DFT results

DFT-HSE06 predicts that the Mg-Ni-Ga compound MgNi$_4$Ga$_3$ (space group R$\bar{3}$m) (at 8 GPa) has a calculated band-gap energy of 0.00 eV.